TiN (100), bare, reaction W(CO)6 → W(CO)5* + CO* at a full inhibitor layer of aniline (bound by aniline → C6H6N* + ½ H2; 4.5 per nm²), 1.78 nm² cell, gas at 10 Pa
functional: transition-state theory on rev-vdW-DF2//r²SCAN+rVV10
remark: not checked against measurements; an unconfirmed saddle; with estimated vibrations
log10(k_−1/s⁻¹) for the reverse step at 250 °C: 3.1

clean (10-10) facet of Ru, reaction [C6H5N]H* + Hf(NMe2)4 → [C6H5N]Hf(NMe2)3* + HNMe2 (Hf(NMe2)4 = tetrakis(dimethylamido)hafnium) at a full inhibitor layer of aniline (bound by aniline → C6H6N* + ½ H2; 3.3 per nm²), 0.92 nm² cell, gas at 10 Pa
functional: transition-state theory on optB88-vdW//r²SCAN+rVV10
remark: not checked against measurements; its electronic state is in doubt; r2SCAN+rVV10's magnetism here may be an artefact; with estimated vibrations
log10(k_−1/s⁻¹) for the reverse step at 250 °C: 7.3
log10 of the reaction probability per surface collision at 250 °C: -13.0

(0001)-oriented hexagonal La$_2$O$_3$ with a hydroxyl-terminated surface carrying 10.0 OH sites per nm², reaction MoF6 → MoF5* + F*, 1.20 nm² cell, gas at 10 Pa
functional: transition-state theory on HSE06-D3(BJ)//r²SCAN+rVV10
remark: r2SCAN+rVV10 missed its lab check on sticking probabilities; other bonds change too; the slab has a lower form; the surface has many forms, and lower ones may exist
log10(k_−1/s⁻¹) for the reverse step at 250 °C: 4.3

clean (110) facet of W, reaction C8H18O3P* → C8H18O2P* + O* at a full inhibitor layer of octylphosphonic acid (bound by OctPO3H2 → PC8H18O3* + ½ H2; 5.4 per nm²), 1.48 nm² cell
functional: transition-state theory on optB88-vdW//r²SCAN+rVV10
remark: r2SCAN+rVV10 missed its lab check on layers' densities and losses; an unconfirmed saddle; the products may lie far above their lowest places; the saddle covers only part of the step; with estimated vibrations
log10(k_−1/s⁻¹) for the reverse step at 250 °C: 1.9

clean (110) facet of Cu, reaction C5H14NSi* → CH2* + C4H12NSi* at a full inhibitor layer of (dimethylamino)trimethylsilane (bound by SiMe3(NMe2) → SiC5H14N* + ½ H2; 1.9 per nm²), 1.08 nm² cell
functional: transition-state theory on optB88-vdW//r²SCAN+rVV10
remark: r2SCAN+rVV10 missed its lab check on layers' densities and losses; the products may lie far above their lowest places; the saddle may be that of another motion; with estimated vibrations
log10(k_−1/s⁻¹) for the reverse step at 250 °C: 11.6

bare Mo(110), reaction MoCl5 → MoCl4* + Cl* at a full inhibitor layer of butyltrihydroxysilane (bound by Si(nBu)(OH)3 → SiC4H11O3* + ½ H2; 5.2 per nm²), less one molecule per cell,, 1.54 nm² cell, gas at 10 Pa
functional: transition-state theory on r²SCAN+rVV10
remark: not checked against measurements; each molecule is taken to wait as the bound ion; from a constrained structure, not a true saddle; the reference layer relaxed to a lower form; the top is only an upper limit; the top may be a constrained point on the way into the layer; with estimated vibrations
log10(k_−1/s⁻¹) for the reverse step at 400 °C: 4.3

clean CoSi$_2$(111) terminated by a Si-Co-Si trilayer, reaction MoF6 → MoF5* + F*, 1.10 nm² cell, gas at 10 Pa
functional: transition-state theory on r²SCAN+rVV10
remark: this method missed its lab check on sticking probabilities; a higher saddle may lie on the way; a lower path may exist; a structure isn't fully relaxed; other bonds change too; the saddle covers only part of the step; the saddle may be that of another motion
log10(k_−1/s⁻¹) for the reverse step at 250 °C: 4.2

a-Al$_2$O$_3$ with a surface OH coverage of 7.2 per nm², reaction O-H* + Hf(OiPr)4 → O-Hf(OiPr)3* + iPrOH (Hf(OiPr)4 = tetraisopropoxohafnium), 2.22 nm² cell, gas at 10 Pa
functional: transition-state theory on HSE06-D3(BJ)//r²SCAN+rVV10
remark: r2SCAN+rVV10 missed its lab check on sticking probabilities; a lower path may exist; one patch of a glass that a learned potential made; the slab has a lower form
log10(k_−1/s⁻¹) for the reverse step at 250 °C: 7.8

amorphous WO3 with 4.1 OH per nm² (a model of tungsten's native oxide), carrying the product of O-H* + Ru(EtCp)(NC4H4) → O-Ru(EtCp)* + pyrrole, reaction Ru(EtCp)* + H2 → RuH(EtCp)* + H* (with that H on an atom that held the fragment), 1.46 nm² cell, gas at 10 Pa
functional: transition-state theory on HSE06-D3(BJ)//r²SCAN+rVV10
remark: not checked against measurements; one patch of a glass that a learned potential made; the reference surface relaxed to a lower form
log10(k_−1/s⁻¹) for the reverse step at 250 °C: 7.6

hydroxylated m-ZrO$_2$(-111) surface (4.5 bridging OH/nm²), reaction O-H* + HfCp2Cl2 → O-Hf(C5H5)Cl2* + CpH (HfCp2Cl2 = dichlorobis(cyclopentadienyl)hafnium), 1.33 nm² cell, gas at 10 Pa
functional: transition-state theory on r²SCAN+rVV10
remark: this method missed its lab check on sticking probabilities; a higher saddle may lie on the way; a lower path may exist; other bonds change too
log10(k_−1/s⁻¹) for the reverse step at 250 °C: 9.5
log10 of the reaction probability per surface collision at 250 °C: -0.1

a-HfO$_2$ with a surface OH coverage of 6.7 per nm², reaction O-H* + Hf(OtBu)4 → O-Hf(OtBu)3* + tBuOH (Hf(OtBu)4 = tetrakis(tert-butoxo)hafnium) at a full inhibitor layer of (dimethylamino)trimethylsilane (bound by SiMe3(NMe2) + H* → SiC3H9* + C2H7N; 2.5 per nm²), 1.19 nm² cell, gas at 10 Pa
functional: transition-state theory on rev-vdW-DF2//r²SCAN+rVV10
remark: not checked against measurements; a surface atom is drawn up, over an unknown barrier; an unconfirmed saddle; one patch of a glass that a learned potential made; the top may be a constrained point on the way into the layer; with estimated vibrations
log10(k_−1/s⁻¹) for the reverse step at 250 °C: 11.4
log10 of the reaction probability per surface collision at 250 °C: -17.7

a-SiO$_2$ with a surface OH coverage of 4.1 per nm², reaction O-H* + Mo(MeCp)(CO)2(NO) → O-Mo(CO)2(NO)* + MeCpH (Mo(MeCp)(CO)2(NO) = dicarbonyl(methylcyclopentadienyl)(nitrosyl)molybdenum) at a full inhibitor layer of (dimethylamino)trimethylsilane (bound by SiMe3(NMe2) + H* → SiC3H9* + C2H7N; 2.8 per nm²), less one molecule per cell,, 1.45 nm² cell, gas at 10 Pa
functional: transition-state theory on rev-vdW-DF2//r²SCAN+rVV10
remark: not checked against measurements; from a constrained structure, not a true saddle; includes a rearrangement of the surface; one patch of a glass that a learned potential made; the slab has a lower form; with estimated vibrations
log10(k_−1/s⁻¹) for the reverse step at 250 °C: 8.9